Crystal  System  Functional  Remark  Areal density of contacts from the film's O to the electrode's W [per nm²]  Shortest length of contacts from the film's O to the electrode's W [Å]  Mean length of contacts from the film's O to the electrode's W [Å]  Areal density of contacts from the film's Hf to the electrode's W [per nm²]  Shortest length of contacts from the film's Hf to the electrode's W [Å]  Mean length of contacts from the film's Hf to the electrode's W [Å]
polar Pca2_1 HfO₂(001) slab between the (110) faces of two tungsten electrodes shorted together  8 cation planes thick, bcc W strained to fit the film, abrupt single-domain model, polarization counted from cubic fluorite, with 1/2 O added for each outermost cation at its top interface, polarized away from the top interface, at the interface that the polarization points toward  r²SCAN+rVV10  not checked against measurements  8.9  2.02  2.10  29.3  2.81  3.24